Calculated properties

Task: estimate the r2SCAN+U+rVV10 shifted to the HSE06 gap result for tetragonal FeCs₄SbCl₁₂ (space group P4/mmm).
Answer: refractive index at long wavelengths 1.83, electronic permittivity 3.34, refractive index at 589 nm 1.97, birefringence at long wavelengths 0.018, birefringence at 589 nm 0.023 and onset of direct absorption at 1 per μm 2.03 eV

Q: What does r2SCAN+rVV10 give for monoclinic Ba₂GeS₅ (space group Cm)?
A: The energy of formation is -1.4 eV per atom.

Q: What does r2SCAN give for Cr2VSe4 (space group C2/m)?
A: The bulk over shear modulus is 1.45, the longitudinal sound speed is 4.75 km/s, the transverse sound speed is 2.85 km/s, the mean sound speed is 3.15 km/s, the Debye temperature is 348 K and the minimum lattice thermal conductivity is 0.80 W/(m K).

Q: What does r2SCAN give for monoclinic SnPt₆Ni₂ (space group C2/m)?
A: The states at the Fermi level is 0.80 per eV per atom.

Task: estimate the r2SCAN result for monoclinic In₂Cu₂Sr (space group C2/m).
Answer: permittivity at 633 nm (ε1) -6.1 and permittivity at 633 nm (ε2) 10

Q: What does r2SCAN+rVV10 give for C14H8N4S6 (space group P-1)?
A: The energy above hull is 364 meV/atom, the cohesive energy is 4.91 eV/atom and the density is 1.69 g/cm³.

Q: What does r2SCAN give for LaAuZn2Ga (space group Imm2)?
A: The mean Bader charge (La) is 1.57 e, the mean Bader charge (Au) is -1.09 e, the mean Bader charge (Zn) is -0.13 e and the mean Bader charge (Ga) is -0.23 e.

Q: What does r2SCAN+U give for triclinic Pu₃NiRb₂O₁₂ (space group P1̄)?
A: The quadrupole coupling size (Ni) is 3.32 MHz and the highest NQR line (Ni) is 1.78 MHz.